Computed values

Ba4CaZr5O15 in Cmmm by PBE → electron band mass 0.52 m_e